{"compound": "[Mn(C2H7NO)(OH)(H2O)3]⁺ in aqueous solution", "system": "octahedral, sextet, ligand bound by 1 alcohol OH and 1 amine N, protonated at coordinated alcohol O; ligand, in any protonation state: ethanolamine", "method": "B3LYP-D4/C-PCM with no outer waters", "bond length from Mn to the ligand's amine N [Å]": 2.270, "bond length from Mn to the ligand's alcohol OH [Å]": 2.313, "bond length from Mn to hydroxide [Å]": 2.013, "shortest bond length from Mn to water [Å]": 2.284, "longest bond length from Mn to water [Å]": 2.308}